Calculations on the Ir(001)/tetragonal zirconia-structured HfO2(101) interface with r2SCAN+rVV10 (remark: this method failed a lab check: a work of adhesion's change between two substrates) yield a work of interfacial separation per unit area of 1.79 J m-2, a min(W_sep, 2γ_metal) of 1.79 J m-2 and a Young–Dupré contact angle of 120 °. Calculations on the Sb(0001)/LaScO3(100) interface with r2SCAN+rVV10 (remark: this method failed a lab check: a work of adhesion's change between two substrates) yield a work of interfacial separation per unit area of 0.410 J m-2 and a min(W_sep, 2γ_metal) of 0.410 J m-2. With r2SCAN meta-GGA, we obtain for monoclinic HfSi2O6 (space group C2/c, monoclinic) a crystallographic density Dx of 4.82 g/cm3, a decomposition energy (negative if stable) of 50 meV/atom and an E_coh per atom of 6.90 eV per atom. Calculations on monoclinic LuTaO4(010)/hexagonal MgTe(10-10) with r2SCAN+rVV10 with HSE06 band edges yield a valence band offset (LuTaO4 relative to MgTe) of -3.37 eV and a conduction band offset (LuTaO4 relative to MgTe) of -0.774 eV.